| compound | case | functional | remark | change in electron barrier height on polarisation reversal (pointing away from the electrode minus towards it) [eV] |
|---|---|---|---|---|
| a shorted capacitor of polar (Pca21) Hf0.5Zr0.5O2 (001) between Ti-ended TiN(111) electrodes | 8 cation planes thick, ordered alloy, rock-salt TiN strained to fit the film, abrupt single-domain model, polarization counted from cubic fluorite, with Nb in place of all the outermost cations and 1/2 O added for each outermost cation at its top interface, at the bottom electrode | TASK on r2SCAN+rVV10 geometries | the same calculation in r2SCAN+rVV10 missed its lab check; includes any change in the interface's bonding | 0.73 |
| wurtzite-phase Al₀.₆₇Sc₀.₃₃N (0001) layer between two grounded Ti-terminated TiN (111) contacts | 8 cation planes thick, ordered alloy with zigzag chains of the rarer cation, rock-salt TiN strained to fit the film, abrupt single-domain model, with 1/3 N removed and 1/3 O added for each outermost cation at its top interface, at the bottom electrode | LDA on r2SCAN+rVV10 geometries | the same calculation in r2SCAN+rVV10 missed its lab check; the electrode is strained by up to 5.6%; a band edge may be pinned at the Fermi level; includes any change in the interface's bonding | -1.02 |
| short-circuited W(110)/Pca2_1-Hf₀.₅Zr₀.₅O₂(001)/W(110) heterostructure | 8 cation planes thick, ordered alloy, bcc W strained to fit the film, abrupt single-domain model, polarization counted from cubic fluorite, with La in place of all the outermost cations and 1/2 O removed for each outermost cation at its top interface, at the bottom electrode | PBEsol with a finer k-mesh on r2SCAN+rVV10 geometries | the same calculation in r2SCAN+rVV10 missed its lab check; includes any change in the interface's bonding | -0.42 |
| short-circuited Mo(110)/wurtzite Al₀.₆₇Sc₀.₃₃N(0001)/Mo(110) capacitor | 8 cation planes thick, ordered alloy with zigzag chains of the rarer cation, bcc Mo strained to fit the film, abrupt single-domain model, with Al in place of all the outermost cations at its top interface, at the bottom electrode | PBEsol with a finer k-mesh on r2SCAN+rVV10 geometries | the same calculation in r2SCAN+rVV10 missed its lab check; includes any change in the interface's bonding | -0.48 |